{"compound": "Au6GaZn", "space_group": "C2/m", "system": "neutral vacant Au site (next to 8 Au, 2 Ga and 2 Zn), 32-atom simulation cell", "method": "DFT (PBEsol)", "mean outward relaxation of the nearest neighbours around the defect [Å]": -0.070, "maximum host-atom displacement [Å]": 0.118}
{"compound": "AlCCrTa", "space_group": "P-6m2", "method": "PET-OMat-S (machine-learned potential)", "Voigt–Reuss–Hill shear modulus [GPa]": 106.2, "modulus of elasticity (Hill average) [GPa]": 260.4, "C11 [GPa]": 292.9, "C12 [GPa]": 89.08, "C13 [GPa]": 98.75, "C33 [GPa]": 267.0}
{"compound": "ordered In0.2Ga0.8P0.8As0.2", "space_group": "R3m", "method": "PBEsol+D3(BJ)", "remark": "doubtful: it includes the strain energy of another functional's geometry", "formation energy [eV/atom]": -0.28}
{"compound": "Rh2RuTa", "space_group": "P4/mmm", "system": "Ru-site Ir, on 1 of 8 sublattice sites", "method": "DFT (LDA)", "remark": "doubtful: it includes the strain energy of another functional's geometry", "ΔE_sub [eV]": -0.75}
{"compound": "Ca3LaZn8", "space_group": "P3", "method": "DFT (PBEsol)", "DOS near EF (about ±0.4 eV) [states/eV per atom]": 0.507}
{"compound": "CrNi5", "space_group": "P4/mmm", "method": "hybrid DFT (HSE06)", "DOS near EF (about ±0.2 eV) [states/eV per atom]": 0.452, "spin polarisation near the Fermi level [%]": -26.23, "largest single-site spin moment (m_max) [Bohr magnetons]": 2.597}
{"compound": "GePdY2", "space_group": "P21/m", "system": "(110) facet, thickness t = 10.0 Å", "method": "DFT (r2SCAN)", "WF [eV]": 4.27}
{"compound": "MnPd6PtRh", "space_group": "Cm", "method": "DFT (PBEsol)", "remark": "not the ground state", "total magnetic moment per atom [μB/atom]": 0.45}
{"compound": "CrGeO4", "space_group": "I41md", "system": "(110) facet, thickness t = 8.8 Å", "method": "PET-OMat-S (machine-learned potential)", "surface energy γ [J m-2]": 0.96}
{"compound": "BaRhZn2", "space_group": "R3m", "system": "(11-20) facet, thickness t = 8.7 Å", "method": "DFT (r2SCAN)", "DOS near EF (about ±0.2 eV) [states/eV per atom]": 0.436}
{"compound": "AtCdCl", "space_group": "C2", "method": "hybrid DFT (HSE06)", "hole conductivity effective mass (directional harmonic mean) [mₑ]": 1.752, "excess enthalpy over a mechanical mixture of I-42d CdAt2 and I-42d CdCl2 [meV atom⁻¹]": 4.532}
{"compound": "Sb5Sc4Ti", "system": "thin (001)-oriented layer, t_film ≈ 14 Å, surface ∥ parent {100}_cubic, outermost Sc → La", "method": "WC", "DOS near EF (about ±0.2 eV) [states/eV per atom]": 0.450}
{"compound": "ordered PtS0.5Se1.5", "system": "neutral Pt on the Se site (site 1 of 2) in a sheet, 24-atom simulation cell", "method": "HISS", "calculated largest energy gap near the Fermi level [eV]": 2.266, "calculated HOMO-LUMO gap [eV]": 2.266}
{"compound": "RuSi7Ge8", "space_group": "Cm", "system": "close pair", "method": "DFT (r2SCAN)", "remark": "doubtful", "defect–defect interaction energy (negative if attractive) [eV]": 0.225}
{"compound": "TaPt2", "space_group": "Pnma", "method": "DFT (PBEsol)", "θD from the mean sound velocity [K]": 302.4}
{"compound": "Pt2BiSb", "space_group": "P-6m2", "system": "neutral Bi vacancy, 32-atom cell", "method": "rMS-RPBEl", "DOS near EF (about ±0.4 eV) [states/eV per atom]": 0.506}
{"compound": "GdRu3B2", "space_group": "P6/mmm", "system": "N substituting for B, 1 in 12", "method": "DFT (PBEsol)", "ΔE_sub [eV]": 0.82}
{"compound": "Sb2Sr2Te", "space_group": "I4/mmm", "system": "(101) facet, thickness t = 8.3 Å", "method": "DFT (PBEsol)", "surface energy γ [J m-2]": 0.43}
{"compound": "ordered BaAl1.5Ga0.5Se4", "space_group": "Pm", "method": "DFT (PBEsol)", "hole conductivity effective mass (directional harmonic mean) [mₑ]": 0.803, "Voigt–Reuss–Hill shear modulus [GPa]": 17.11, "modulus of elasticity (Hill average) [GPa]": 43.29, "largest normal-mode wavenumber at the simulation cell's Brillouin-zone center [1/cm]": 421.0, "excess enthalpy over a mechanical mixture of Cccm BaGa2Se4 and Cccm BaAl2Se4 [meV atom⁻¹]": 0.636, "Hill-averaged Poisson ratio": 0.265}
{"compound": "I4LiY", "space_group": "P2/m", "system": "two-dimensional structure, 2 layers thick", "method": "rev-vdW-DF2", "calculated direct gap Eg,dir [eV]": 2.211}
{"compound": "IrRuSi2Sr", "space_group": "I-4m2", "method": "hybrid DFT (HSE06)", "calculated Eg [eV]": 0.00}
{"compound": "Cd3Hg3S5Se", "space_group": "P1", "method": "DFT (PBEsol)", "calculated HOMO-LUMO gap [eV]": 0.059}
{"compound": "NiSnY", "space_group": "P-62m", "system": "(10-10) facet, thickness t = 6.2 Å", "method": "DFT (PBEsol)", "DOS near EF (about ±0.2 eV) [states/eV per atom]": 0.814}
{"compound": "B6C", "space_group": "R-3m", "system": "C-site Ge, on 1 of 8 sublattice sites", "method": "DFT (LDA)", "DOS near EF (about ±0.4 eV) [states/eV per atom]": 0.126}
{"compound": "ordered Mg0.25Cd0.5Hg0.25Te", "space_group": "I-4", "method": "DFT (PBEsol)", "formation energy [eV/atom]": -0.42}
{"compound": "IrW", "system": "thin (110)-oriented layer, t_film ≈ 8 Å, surface ∥ parent {100}_cubic, outermost Ir → Ni", "method": "HSE12", "calculated Eg [eV]": 0.00}
{"compound": "AgRu5Y6", "system": "thin (001)-oriented layer, t_film ≈ 7 Å, surface ∥ parent {110}_cubic, outermost Ru → Fe", "method": "HISS", "DOS near EF (about ±0.2 eV) [states/eV per atom]": 0.485, "spin polarisation near the Fermi level [%]": -19.11, "largest single-site spin moment (m_max) [Bohr magnetons]": 2.853}
{"compound": "Ag3Au4In2", "system": "thin (001)-oriented layer, around 8 Å in thickness, indices relative to the ordered structure's axes, outermost Ag exchanged for Ni", "method": "hybrid DFT (HSE06)", "calculated Eg [eV]": 0.00}
{"compound": "AgPd2V", "space_group": "P4/mmm", "method": "DFT (PBEsol)", "DOS near EF (about ±0.2 eV) [states/eV per atom]": 0.927, "mean Fermi velocity ⟨vF⟩ [10⁵ m/s]": 3.405, "Voigt–Reuss–Hill shear modulus [GPa]": 67.57, "modulus of elasticity (Hill average) [GPa]": 180.0, "C11 [GPa]": 301.6, "C12 [GPa]": 95.50}
{"compound": "Ge3IrSr", "space_group": "I4mm", "method": "DFT (r2SCAN)", "DOS near EF (about ±0.4 eV) [states/eV per atom]": 0.346}
{"compound": "Ag7Au2Cu6", "space_group": "R3", "method": "DFT (PBEsol)", "calculated Eg [eV]": 0.00}
{"compound": "Ba2Bi3LiO12Sr2", "space_group": "Fmmm", "method": "r²SCAN0", "calculated Eg [eV]": 3.04}